Calculations on Mo$_{3}$PtSe$_{2}$S$_{2}$Te$_{4}$ (space group #8) with DFT (LDA) yield a calculated band gap of 0.00 eV.
Calculations on a palladium atom occupying a cobalt lattice site ($\mathrm{Pd_{Co}}$) (site 4 of 4) in ordered CoGe$_{0.625}$Si$_{0.375}$ (space group #146) (site fraction 1/16) with MGGAC yield a N(E) within ~0.4 eV of E$_{F}$ of 0.363 states/eV per atom.
Calculations on a molybdenum atom occupying an aluminum lattice site ($\mathrm{Mo_{Al}}$) in FeSi-type PtAl (site fraction 1/16) with SevenNet-l3i5 (machine-learned potential) yield a substitution energy E$_{sub}$ of 2.59 eV.
With DFT-PBEsol, we obtain for Fe2Co3Ni3 (space group P-1) a N(E) within ~0.4 eV of E$_{F}$ of 1.197 states/eV per atom, a spin polarisation near the Fermi level of -43.64 % and a maximum local spin moment of 2.339 μ_B.
With DFT (r2SCAN), we obtain for the (100) surface plane of Ni$_{5}$Ge (space group #12) (slab thickness = 11.0 Å) a work function φ of 4.36 eV.
Calculations on a lithium atom occupying a platinum lattice site ($\mathrm{Li_{Pt}}$) in Pt$_{2}$CuAl (space group #123) (site fraction 1/16) with BEEF-vdW yield a N(E) within ~0.4 eV of E$_{F}$ of 0.218 states/eV per atom.
With DFT (r2SCAN), we obtain for the (11-20) surface plane of MnFe$_{4}$Co (space group #156) (slab thickness = 3.6 Å) (remark: doubtful: a missing or small moment may come from starting with too little spin, or none) a work function φ of 4.50 eV.
With vdW-DF2, we obtain for Sn2Si7C3 (space group Cm) (remark: doubtful: it includes the strain energy of another functional's geometry) a formation energy from the elements of 0.52 eV atom⁻¹.